{"formula": "indium zinc oxide (amorphous, 5 In per 1 Zn)", "case": "In atom (bonded to 5 O; 3.42 Å from the defect) at an O vacancy (charge +2; the missing O was bonded to 3 In and 1 Zn; nearest metals In at 2.2 Å, In at 2.3 Å, Zn at 2.7 Å, In at 2.7 Å and In at 3.4 Å)", "xc": "HSE06 on r2SCAN geometries", "remark": "such values missed their lab check, which had only other elements; a learned potential made the glass", "¹¹⁵In quadrupolar coupling constant C_Q [MHz]": 329}